formula & symmetry & system & functional & remark & result \\
\hline
TiNbGaAl & Pmmm, No. 47 & ε_biax = -1% in the (100) plane & vdW-DF3-opt2 & - & DOS within ~0.2 eV of E_F 0.568 states/eV per atom; Fermi-surface average of v_F 4.695 10⁵ m/s; strain energy per atom 1.174 meV/atom; half-trace of the in-plane stress tensor (compression negative) -1.079 GPa \\
Zn2Mg2SeTe3 & R3m & - & optB86b-vdW & - & effective mass of electrons 0.12 m_e \\
L21 YPd2In & - & - & PET-OMAD-S (machine-learned potential) & - & E_form -0.84 eV per atom \\
Zr2MoAu & Fm-3m, No. 225 & with the lattice vectors of Ti2MoAu & GGA-PBEsol & - & DOS within ~0.2 eV of E_F 0.666 states/eV per atom; Fermi-surface average of v_F 4.662 10⁵ m/s \\
BaPb3S4 & Cmmm, No. 65 & +1.6% strain along the [010] axis, no transverse cell relaxation & GGA-PBEsol & - & strain energy per atom 2.758 meV/atom; uniaxial tensile stress (negative in compression) 1.962 GPa \\
Sn3C5 & P-43m, No. 215 & - & vdW-DF-cx & - & average volume per atom 13.0 Å3/atom \\
In2GeCl2Br2 & Immm, No. 71 & - & rVV10 & - & Debye temperature from elastic wave velocities 149.9 K \\
SnGeSi4 & P3m1, No. 156 & - & PET-OMAD-S (machine-learned potential) & without LO-TO splitting & highest-frequency Γ mode without LO–TO splitting 458 cm^-1 \\
AlB4P4Sb & Imm2, No. 44 & - & r²SCAN & - & volumetric mass density 3.623 g/cm3; mean nearest-neighbour distance 2.066 Å; lattice parameter a 3.410 Å; b lattice parameter 3.414 Å; unit cell dimension c 24.87 Å; mean distance between the aluminum site and the 4 closest atoms 2.299 Å \\
Y2SnSe & R-3m, No. 166 & - & r²SCAN & - & Debye temperature from elastic wave velocities 268.2 K \\
MoWO4 & P4/mmm & - & GGA-PBEsol & - & average volume per atom 9.8 Å3/atom \\
NbSi2C3 & I-4m2, No. 119 & - & AM05 & - & average volume per atom 11.6 Å3/atom \\
TiMnPt2 & I4/mmm, No. 139 & - & HSE & without LO-TO splitting & highest-frequency Γ mode without LO–TO splitting 273 cm^-1 \\
PdAgN2 & R-3m, No. 166 & - & HSE & - & DOS within ~0.2 eV of E_F 0.705 states/eV per atom; Fermi-surface average of v_F 2.936 10⁵ m/s; elastic modulus C11 136.3 GPa; elastic modulus C12 212.7 GPa; elastic modulus C13 124.2 GPa; elastic modulus C33 350.2 GPa \\
BaSrGa2Sn2 & P4mm & - & HSE & - & average volume per atom 31.3 Å3/atom \\
Ta2Ti2GeSi & P4mm, No. 99 & - & GGA-PBEsol & - & E_form -0.56 eV per atom \\
K2TaNbO6 & Imm2, No. 44 & - & r²SCAN & - & average volume per atom 12.8 Å3/atom \\
Sc5Ir & C2/m & - & GGA-PBEsol & - & Debye temperature from elastic wave velocities 316.2 K \\
Rh2Fe3 & I4/mmm, No. 139 & - & r²SCAN & without LO-TO splitting & highest-frequency Γ mode without LO–TO splitting 280 cm^-1 \\
Y2In2SeS5 & P1, No. 1 & - & SevenNet-0 (machine-learned potential) & - & shear sound speed (polycrystalline) 1.981 km s⁻¹; Debye temperature from elastic wave velocities 227.8 K \\
MgCd2WO6 & R3, No. 146 & under 5 GPa pressure & GGA-PBEsol & - & average volume per atom 11.2 Å3/atom \\
MgAu2Al & P63/mmc & - & GGA-PBEsol & - & elastic modulus C33 170.2 GPa; elastic modulus C44 43.01 GPa; Poisson's ratio (Voigt–Reuss–Hill average) 0.315; longitudinal sound velocity v_l (polycrystalline) 4.111 km s⁻¹; shear sound speed (polycrystalline) 2.136 km s⁻¹; Debye temperature from elastic wave velocities 273.3 K \\
FrRuF6 & R-3m & - & HSE & - & calculated energy gap 3.83 eV \\
Pd3Nb2O8 & P-1, No. 2 & - & BEEF-vdW & - & effective mass of electrons 1.87 m_e \\
Fe3Sn2Pb & Amm2, No. 38 & - & r²SCAN & - & magnetic moment 1.25 Bohr magnetons per atom \\
Pt2AuCu & P4/mmm & - & EAM (force field) & - & average volume per atom 14.4 Å3/atom \\
C2F6S & P2_1/m, No. 11 & under 3 GPa pressure & DD-r2SCANH & - & calculated energy gap 9.54 eV \\
niobium trialuminide (NbAl3) & P4/mmm, No. 123 & - & LDA & - & DOS within ~0.2 eV of E_F 0.429 states/eV per atom; Fermi-surface average of v_F 5.940 10⁵ m/s \\
HfZr3N2 & Amm2, No. 38 & - & SevenNet-l3i5 (machine-learned potential) & - & E_form -1.26 eV per atom \\
La2Co2AlSi & P4mm & - & GGA-PBEsol & without LO-TO splitting & highest-frequency Γ mode without LO–TO splitting 365 cm^-1 \\
MgRh2 & Fd-3m, No. 227 & - & GGA-PBEsol & - & bulk elastic modulus 169 GPa \\
TaSi & Pnma, No. 62 & uniaxial strain ε = +1% along [001] & SevenNet-0 (machine-learned potential) & - & average volume per atom 15.4 Å3/atom \\